## beta-silicon carbide, B(C)-B(C) complex, in its lowest form at each charge
DFT-r2SCAN results
remark: not checked against measurements
lowest diagonal component of the elastic dipole tensor in its principal axes, for charge state -1 and a Fermi level at the valence band edge (positive if it swells the crystal): 6.1 eV
middle eigenvalue of the elastic dipole tensor, charge state -1, E_F at the valence band maximum (positive for lattice expansion): 17.8 eV
largest elastic dipole eigenvalue at charge -1, Fermi energy at the valence-band maximum (positive if the lattice expands): 17.9 eV

## gallium nitride (GaN), Ta(i) center, in its lowest form at each charge
DD-r²SCAN results
remark: the same atoms are lower as another defect; not checked against measurements
lowest diagonal component of the elastic dipole tensor in its principal axes, for charge state +2 and a Fermi level at the valence band edge (positive if it swells the crystal): 23.9 eV
middle eigenvalue of the elastic dipole tensor, charge state +2, E_F at the valence band maximum (positive for lattice expansion): 30.6 eV
largest elastic dipole eigenvalue at charge +2, Fermi energy at the valence-band maximum (positive if the lattice expands): 32.9 eV

## monoclinic hafnium oxide (P21/c, #14), Mo(i) center, in its lowest form at each charge
DFT-HSE06 results
remark: the supercell may bias an open shell's anisotropy; not checked against measurements
lowest diagonal component of the elastic dipole tensor in its principal axes, for charge state +1 and a Fermi level at the valence band edge (positive if it swells the crystal): 12.1 eV
middle eigenvalue of the elastic dipole tensor, charge state +1, E_F at the valence band maximum (positive for lattice expansion): 15.8 eV
largest elastic dipole eigenvalue at charge +1, Fermi energy at the valence-band maximum (positive if the lattice expands): 25.3 eV

## sapphire (alumina), F(O)-V(O) complex, in the lowest form on its migration path
DFT-HSE06 results
remark: the pair may not be bound; a rival form or path lies close; not checked against measurements
lowest diagonal component of the elastic dipole tensor in its principal axes, for charge state +3 and a Fermi level at the valence band edge (positive if it swells the crystal): -0.3 eV
middle eigenvalue of the elastic dipole tensor, charge state +3, E_F at the valence band maximum (positive for lattice expansion): 4.2 eV
largest elastic dipole eigenvalue at charge +3, Fermi energy at the valence-band maximum (positive if the lattice expands): 26.9 eV